Calculated properties

C11b U2Mo / r²SCAN+rVV10 / magnetic moment 0.0 μB per atom
monoclinic ZnMo2O7 (zinc molybdenum oxide) (space group P21) / r²SCAN / magnetic moment 0.0 μB per atom